Boltzmann equation in r2SCAN run on trigonal La6MnSn2S14 in P3 (remark: without scattering by spins) finished: lattice thermal conductivity anisotropy κ_max/κ_min at room temperature (r2SCAN) = 1.15, lattice thermal conductivity along the least conductive direction at room temperature (r2SCAN) = 1.28 W m⁻¹ K⁻¹, mean κ_lat at room temperature obtained by solving the phonon Boltzmann equation with r2SCAN force constants = 1.34 W m⁻¹ K⁻¹
r2SCAN+rVV10 run on orthorhombic RbLuZnSe3 in Cmcm finished: theoretical smallest direct gap = 2.59 eV
DFT-r2SCAN run on trigonal lanthanum gallogermanate in P3 finished: hydrostatic charge constant (d_h) = 1.3 pC/N, lowest eigenvalue of the piezoelectric strain tensor d_3jk (field along polar axis 3) = -0.1 pC/N, largest shear piezoelectric strain constant = 11.0 pC/N, k²_max (thickness-shear mode) = 2.49 %
DFT-r2SCAN run on cubic Pd7Au(111) surface in Fm-3m finished: surface energy per unit area = 1.5 J/m^2
r2SCAN+rVV10, from the elastic constants run on orthorhombic Mn2FeO5 in Cmcm finished: polycrystalline longitudinal sound velocity = 7.47 km s⁻¹, transverse elastic wave velocity v_t of the polycrystalline material = 3.68 km s⁻¹, Θ_D (elastic) = 551 K
DFT-r2SCAN run on Zr5Pb3Si in P63/mcm finished: calculated density = 9.26 g/cm3, decomposition energy (negative if stable) = -43 meV per atom, cohesive energy of the solid = 5.19 eV/atom, N(E_F) = 0.58 per eV per atom
r2SCAN+U+rVV10 run on triclinic Bi17W3O34 in P1 finished: G = 30 GPa, elastic modulus (E) = 77 GPa
DFT-HSE06 run on orthorhombic Hg2CdS3 in Imm2 finished: total magnetic moment per atom = 0.0 μ_B/atom
Boltzmann equation in the hybrid HSE06, with Cu's mass set to 190 run on orthorhombic BaLaCuS3 in Pnma, temperature: 300, mass of: Cu, mass: 190.0 finished: relative coherence contribution to the lattice thermal conductivity at room temperature (BTE, HSE06, mass of one element modified) = 13.81 %, four-phonon scattering fraction for heat-carrying phonons at room temperature (BTE, HSE06, one element's mass changed) = 6.7 %, MFP above which phonons carry half of the heat at room temperature (HSE06 Boltzmann transport, mass of one element altered) = 27.2 nm, lattice thermal conductivity along the a axis at room temperature from the Boltzmann transport equation using HSE06, with the mass of one element altered = 1.23 W m⁻¹ K⁻¹, lattice thermal conductivity along the b axis at room temperature from the Boltzmann transport equation in HSE06 with the atomic mass of one element changed = 1.74 W m⁻¹ K⁻¹, lattice thermal conductivity along the c axis at room temperature (BTE, HSE06) with the atomic mass of one element altered = 1.19 W m⁻¹ K⁻¹
r2SCAN with the coupling to phonons run on TiZnGa2 in P4/mmm finished: r2SCAN electronic specific heat coefficient γ, including any spin-orbit correction = 2.94 mJ/(mol K²)
DFT-HSE06 run on monoclinic Sr2EuSbO6 in P2_1/c finished: theoretical smallest direct gap = 3.68 eV, theoretical E_g^SOC = 3.62 eV
DFT-r2SCAN run on tetragonal ordered Cd0.25Zn0.75Te in I-42m, temperature: 300 finished: max. principal κ_L (300 K, BTE, r2SCAN) = 7.82 W m⁻¹ K⁻¹, average lattice thermal conductivity κ_L at room temperature without isotope scattering (Boltzmann transport equation, r2SCAN) = 7.86 W m⁻¹ K⁻¹, four-phonon scattering fraction for heat-carrying modes at room temperature from the Boltzmann transport equation with r2SCAN = 17.6 %, phonon mean free path at 50% cumulative lattice thermal conductivity at room temperature (BTE, r2SCAN) = 170.9 nm, a-axis lattice thermal conductivity at room temperature (r2SCAN, phonon BTE) = 7.82 W m⁻¹ K⁻¹, κ_ph(300 K) parallel to b from the Peierls–Boltzmann equation at the r²SCAN level = 7.82 W m⁻¹ K⁻¹
DFT-r2SCAN run on tetragonal Mg3HfIr4 in P4/mmm finished: bulk modulus B = 177 GPa
DFT-r2SCAN run on tetragonal Fe2Be in I4/mcm finished: formation energy per atom = -0.1 eV/atom
DFT-PBEsol run on Ti4ZnBi2 in I4/mcm, wavelength: 555, thickness: 200 finished: lowest plasma energy ħω_p over all polarisations = 1.88 eV, principal plasma energy ratio ħω_p,mid/ħω_p,max = 0.80, R at 555 nm = 46 %, localised surface plasmon Q factor (−ε_1/ε_2) for 555 nm light = 0.00, lightness index L* = 74.1, a* (redness/greenness) = -1
r2SCAN+rVV10 run on wittichenite BiCu3S3 finished: G = 18 GPa, elastic modulus (E) = 47 GPa
Boltzmann equation in r2SCAN run on chalcopyrite CuAlS2 in I-42d finished: off-diagonal share of the lattice thermal conductivity at room temperature from r2SCAN Boltzmann transport = 1.81 %, lattice thermal conductivity anisotropy ratio κ_max/κ_min at room temperature (BTE, r2SCAN) = 1.03, lattice thermal conductivity along the least conductive direction at room temperature (r2SCAN) = 6.90 W m⁻¹ K⁻¹, mean relative phonon linewidth at room temperature (BTE, r2SCAN) = 2.39 %, mean κ_lat at room temperature obtained by solving the phonon Boltzmann equation with r2SCAN force constants = 7.05 W m⁻¹ K⁻¹
DFT-r2SCAN run on hexagonal Ti5Ge3 in P6_3/mcm finished: electrical resistivity due to phonon scattering at room temperature in the direction of highest conductivity (r²SCAN plus any spin-orbit coupling correction) = 36.64 μΩ-cm
r2SCAN+U run on tetragonal GdYV2O8 in I-4m2 finished: calculated density = 4.87 g/cm3, decomposition energy (negative if stable) = 1 meV per atom
DFT-r2SCAN run on orthorhombic MnOs(100) surface in Pmma finished: work function Φ = 4.7 eV
DFT-r2SCAN run on orthorhombic DyTiFe5Co6 in Imm2 (remark: 4f moments left out) finished: total magnetic moment per atom = 1.6 μ_B/atom
r2SCAN, for the best-conducting or the mean polarisation run on orthorhombic Y3MgIn2 in Cmmm (remark: above a zero of ε1 at 0.58 eV that is too damped to count) finished: lowest plasmon energy for the electric field along the most conductive direction or averaged over directions = 12.25 eV
DFT-r2SCAN run on monoclinic AgMnInTe3 in Cm finished: maximum local magnetic moment = 4.35 Bohr magnetons, μ_0M = 0.00 T, energy advantage of parallel spin alignment over the best alternative arrangement = -31 meV per magnetic atom
DFT-HSE06 run on tetragonal ordered Ta0.5Nb0.5O2 in I4_1/a finished: theoretical band gap = 1.4 eV